Computed values

Crystal & Space group & Theory & Calculated band gap Eg [eV] \\
\hline
trigonal Cs₃Ag₂PbBr₉ (cesium silver lead bromide) & P3̄m1, #164 & r2SCAN+rVV10 & 0.00 \\